First-principles data

Co at the coincidence interface of Rh(111) with β-Si3N4(0001), one solute atom per 1.56 nm², matched at 25:3 surface cells, rotated by 30°, Si3N4 strained by 2% and 2%
functional: DFT (r2SCAN)
remark: not checked against measurements; an idealized interface, with no sites tried inside the Si3N4; the host has moments that may be an artifact; includes a transfer of charge that parted faces wouldn't have
solute segregation energy to the free Si3N4 fracture surface relative to a substitutional site in bulk Rh (negative if bound): 0.21 eV

Al at the coincidence interface of Rh(111) with Ti-terminated TiN(111), one solute atom per 1.00 nm², matched at 16:13 surface cells, rotated by 13.9°, TiN strained by -0.4% and -0.4%
functional: DFT (r2SCAN)
remark: not checked against measurements; an idealized interface, with no sites tried inside the TiN; the conductor would break within itself first
free-surface segregation energy in rhodium, solute on the Rh fracture surface, referenced to a bulk substitutional site (negative if bound): -0.31 eV

Cu-doped Rh Σ5 (310)[001] symmetric tilt grain boundary (fcc), one solute per 0.91 nm² of boundary area
functional: DFT (r2SCAN)
remark: not checked against measurements
free-surface segregation energy, ΔE_seg^FS, relative to substitutional solute in bulk Rh, with the solute where cleavage leaves it (negative = segregation favored): -0.24 eV

Cl at the coincidence interface of Rh(111) with Si-terminated 3C-SiC(111), one solute atom per 0.75 nm², matched at 4:3 surface cells, rotated by 30°, SiC strained by 0.7% and 0.7%
functional: DFT (r2SCAN)
remark: not checked against measurements; an idealized interface, with no sites tried inside the SiC; the conductor would break within itself first; includes a transfer of charge that parted faces wouldn't have
solute segregation energy to the free SiC fracture surface relative to a substitutional site in bulk Rh (negative if bound): -6.11 eV

F at the coincidence interface of Rh(111) with two sheets of graphene, one solute atom per 0.81 nm², matched at 13:16 surface cells, rotated by 13.9°, graphene strained by -1.6% and -1.6%
functional: r2SCAN+rVV10
remark: not checked against measurements; an idealized interface, with no sites tried inside the graphene; the host has moments that may be an artifact
free-surface segregation energy from a substitutional site in bulk Rh (negative if bound) (solute on the graphene fracture surface): -1.82 eV

tin at the coincidence-lattice interface of rhodium (111) with the aluminum-terminated (0001) face of α-phase Al2O3, areal solute density 1/0.75 nm⁻², commensurate 3:1 surface cells, θ = 30°, ε(Al2O3) = -2.2%, -2.2%
functional: DFT (r2SCAN)
remark: not checked against measurements; an idealized interface, with no sites tried inside the Al2O3; the cell's two interfaces act on each other across the thin layer; a lower structure may exist; a lower, rearranged form isn't counted; the host has moments that may be an artifact
free-surface segregation energy in rhodium, solute on the Rh fracture surface, referenced to a bulk substitutional site (negative if bound): -1.35 eV

Mn at the Rh/TaN coincidence phase boundary, (111) plane of Rh against the Ta-terminated (0001) plane of WC-type TaN, areal solute density 1/1.00 nm⁻², commensurate 16:13 surface cells, θ = 13.9°, ε(TaN) = 1.5%, 1.5%
functional: DFT (r2SCAN)
remark: not checked against measurements; an idealized interface, with no sites tried inside the TaN; the host has moments that may be an artifact; the conductor would break within itself first
free-surface segregation energy in rhodium, solute on the Rh fracture surface, referenced to a bulk substitutional site (negative if bound): -0.30 eV